DFT results

compound & space group & case & method & remark & surface energy [J/m2] & expt. \\
\hline
α-lead dioxide & Pbcn & (100)-oriented surface, t$_{film}$ = 7.6 Å & DFT (PBEsol) & - & 1.2 & - \\
tetragonal Cu$_2$Co & I4/mmm & (001)-oriented surface, t$_{film}$ = 22.0 Å & EAM (force field) & - & 1.5 & - \\
rammelsbergite (NiAs2) & Pnnm & (100) surface, 7.0 Å film & MACE-MPA-0 (machine-learned potential) & - & 1.2 & - \\
trigonal AlGaBAs$_3$ & P3m1 & (11-20)-oriented surface, t$_{film}$ = 7.7 Å & revPBE & doubtful: it includes the strain energy of another functional's geometry & 0.3 & - \\
monoclinic SnGeTe$_2$ & Cm & (010)-oriented surface, t$_{film}$ = 6.4 Å & DFT (PBEsol) & - & 0.4 & - \\
Pb2TeS & P4/mmm & (110) surface, 9.5 Å film & DFT (PBE) & - & 0.2 & - \\
Li2Ag & R3m & (11-20) surface, 7.4 Å film & DFT (PBEsol) & doubtful: it includes the strain energy of another functional's geometry & 0.6 & - \\
orthorhombic SnGeO$_4$ & Cmmm & (010)-oriented surface, t$_{film}$ = 10.0 Å & DFT (PBE) & - & 1.0 & - \\
rhombohedral cesium hexafluoroantimonate & R-3 & (11-20)-oriented surface, t$_{film}$ = 11.3 Å & DFT (LDA) & - & 0.2 & - \\
Li2AgP & P63/mmc & (0001) surface, 15.3 Å film & PW91 & - & 0.4 & - \\
orthorhombic SnHfO$_4$ & Cmmm & (100)-oriented surface, t$_{film}$ = 6.8 Å & DFT (r2SCAN) & - & 1.0 & - \\
orthorhombic NiCoSi$_2$ & Pmn2$_1$ & (010)-oriented surface, t$_{film}$ = 5.1 Å & WC & - & 2.9 & - \\
monoclinic Ga$_2$Ni$_3$Sb$_2$ & C2/m & (110)-oriented surface, t$_{film}$ = 10.9 Å & MACE-MPA-0 (machine-learned potential) & - & 0.9 & - \\
V2CN & P4/mmm & (110) surface, 8.3 Å film & DFT (r2SCAN) & doubtful: it includes the strain energy of another functional's geometry & 1.3 & - \\
Pt3S2Se4 & Cm & (010) surface, 3.7 Å film & DFT (LDA) & - & 0.8 & - \\
LaNiZn & P-62m & (10-10) surface, 12.6 Å film & PET-OMat-S (machine-learned potential) & - & 1.0 & - \\
orthorhombic NbTa$_2$P$_3$ & Amm2 & (010)-oriented surface, t$_{film}$ = 4.9 Å & PET-OMAD-S (machine-learned potential) & doubtful: the cell's symmetry or starting geometry may have kept it from a lower structure & 2.4 & - \\
MnP-type chromium phosphide & - & (100)-oriented surface, t$_{film}$ = 10.6 Å & DFT (PBE) & doubtful: it includes the strain energy of another functional's geometry & 2.5 & - \\
B82-AlZr$_2$ & - & (11-20)-oriented surface, t$_{film}$ = 7.3 Å & EAM (force field) & - & 1.2 & - \\
orthorhombic VTiSi$_4$ & Amm2 & (010)-oriented surface, t$_{film}$ = 5.1 Å & DFT (LDA) & - & 2.3 & - \\
hexagonal FeLiN & P6$_3$mc & (11-20)-oriented surface, t$_{film}$ = 5.9 Å & PW91 & doubtful: it includes the strain energy of another functional's geometry & 1.8 & - \\
trigonal HfLi$_2$N$_2$ & P-3m1 & (10-11)-oriented surface, t$_{film}$ = 10.0 Å & optB88-vdW & doubtful: it includes the strain energy of another functional's geometry & 2.5 & - \\
Co3Al & Pm-3m & (111) surface, 4.1 Å film & RPBE & doubtful: it includes the strain energy of another functional's geometry & 1.9 & - \\
rhombohedral silver chromium disulfide & R3m & (11-20)-oriented surface, t$_{film}$ = 3.5 Å & DFT (PBEsol) & - & 0.5 & - \\
tetragonal Al$_2$RhRu & P4/mmm & (110)-oriented surface, t$_{film}$ = 6.3 Å & DFT (PBEsol) & - & 2.5 & - \\
tetragonal Sc$_2$YN$_3$ & I4/mmm & (110)-oriented surface, t$_{film}$ = 9.3 Å & SevenNet-l3i5 (machine-learned potential) & - & 0.9 & - \\
CaF2-type cobalt disilicide & - & (111)-oriented surface, t$_{film}$ = 15.3 Å & RPBE & doubtful: it includes the strain energy of another functional's geometry & 1.3 & - \\
bcc indium & - & (111)-oriented surface, t$_{film}$ = 5.5 Å & DFT (PBE) & doubtful & 0.3 & In (I4/mmm): mean surface energy 0.63 J/m² (generally measured just below the melting point) \\
monoclinic Bi$_4$S$_3$Te$_3$ & Cm & (010)-oriented surface, t$_{film}$ = 4.2 Å & MACE-MPA-0 (machine-learned potential) & - & 0.2 & - \\
hexagonal palladium(II) selenide & P6$_3$/mmc & (11-20)-oriented surface, t$_{film}$ = 3.9 Å & DFT (PBEsol) & doubtful: it includes the strain energy of another functional's geometry & 0.5 & - \\
Mg3Sn & P63/mmc & (0001) surface, 7.8 Å film & PET-OMat-S (machine-learned potential) & - & 0.5 & - \\
Hf2ZrC3 & P-3m1 & (10-10) surface, 5.7 Å film & MACE-MPA-0 (machine-learned potential) & - & 3.6 & - \\